First-principles data

Task: estimate the DFT (r2SCAN) result for ZrCr2CP (Cmcm).
Answer: G-modulus 101 GPa, Young's modulus 258 GPa, Poisson's coefficient ν 0.27, crystal density 6.25 g/cc, bulk modulus B 189 GPa and A^U 0.21

Task: estimate the DFT (r2SCAN) result for ScMg2Ge (P4/mmm).
Answer: Sc-3d N(E_F) per eV per Sc atom 0.89, Ge-4s N(E_F) per eV per Ge atom 0.002 and Ge-4p N(E_F) per eV per Ge atom 0.13

Q: What does r2SCAN+rVV10 shifted to the HSE06 gap give for C10H8BrN (P2_1/c)?
A: The n(0) is 1.95, the ε_∞ is 3.81, the refractive index at 589 nm is 2.06, the Δn (long-wavelength limit) is 0.376, the birefringence (λ = 589 nm) is 0.454 and the V-number is 9.5.

Q: What does DFT (r2SCAN) give for Hf2ON2 (P1)?
A: The number of electrons in occupied 5d states per Hf atom is 1.9, the hafnium 5d band centre (filled states only, valence band top at zero) is -3.42 eV, the number of electrons in occupied 2p states per O atom is 5.0, the oxygen 2p band centre (filled states only, valence band top at zero) is -4.22 eV, the number of electrons in occupied 2p states per N atom is 4.2 and the nitrogen 2p band centre (filled states only, valence band top at zero) is -2.27 eV.

Task: estimate the DFT (r2SCAN) result for Zr5Ge2As2 (Cmce).
Answer: (ρλ)_max (worst transport axis) 53.3 ×10⁻¹⁶ Ω m²

Q: What does DFT (r2SCAN) give for Mn4FeRh5 (P4/mmm)?
A: The average Bader volume of Mn is 10.4 Å3, the average Bader volume of Fe is 10.2 Å3 and the average Bader volume of Rh is 17.2 Å3.

Q: What does DFT (r2SCAN) give for YPd8Au2 (C2/m)?
A: The EFG tensor eigenvalue V_zz for Y is -0.87 ×10²¹ V/m² and the electric field gradient asymmetry η at the yttrium nucleus is 0.88.

Q: What does DFT (r2SCAN) give for IrSn (P6/mmm)?
A: The Re ε_r at 633 nm wavelength is 11 and the dielectric loss factor ε″ at 633 nm wavelength is 11.

Task: estimate the DFT (r2SCAN) result for La2MgPd3Sb4 (P-4m2).
Answer: reflectance at 450 nm 49 %, reflectance at 550 nm 47 %, reflectance at 633 nm 47 % and reflectance at 650 nm 47 %

Task: estimate the r2SCAN+U result for Cr8O21 (P-1).
Answer: stiffness coefficient c24 -1.1 GPa, stiffness coefficient c25 1.8 GPa, stiffness coefficient c26 6.1 GPa, stiffness coefficient c34 -3.2 GPa, stiffness coefficient c35 -0.3 GPa and stiffness coefficient c36 -1.7 GPa

Task: estimate the DFT (r2SCAN) result for HgCd(CO3)2 (C2/c).
Answer: number of electrons in occupied 2p states per O atom 4.9 and oxygen 2p band centre (filled states only, valence band top at zero) -3.68 eV

Task: estimate the r2SCAN+rVV10 result for CH3ClN4O4 (P2_1/c).
Answer: number of electrons in occupied 2p states per C atom 2.5, carbon 2p band centre (filled states only, valence band top at zero) -6.05 eV, number of electrons in occupied 1s states per H atom 0.6, hydrogen 1s band centre (filled states only, valence band top at zero) -8.17 eV, number of electrons in occupied 2p states per N atom 3.3 and nitrogen 2p band centre (filled states only, valence band top at zero) -5.49 eV